Compound & System & Method & Remark & ε(0/-1) − E$_{VBM}$, a-Hf$_{0.5}$Zr$_{0.5}$O$_{2}$ [eV] \\
\hline
interstitial hydrogen near the interface between amorphous Hf$_{0.5}$Zr$_{0.5}$O$_{2}$ and the underlying amorphous SiO$_{2}$ & 1.3 Å from interface 1 in a-SiO$_{2}$, bonded to 1 O for q = +1 and to 1 Si for q = -1 & HISS & one site in one model; a metastable level in HSE06; the H stays a proton, with its electrons on the stack's own atoms; its depth differs with its charge; the same calculation in HSE06 missed its lab check & 2.92 \\